Simulation summary

Formula & Symmetry & Theory & Remark & Energy relative to the composition-weighted average of HfPt$_{2}$ and TaPt$_{2}$ in their I4/mmm forms [meV per atom] \\
\hline
orthorhombic Hf$_{3}$TaPt$_{8}$ & #71 & GGA-PBEsol & doubtful: the cell and its end members may not have kept one structure & -10.40 \\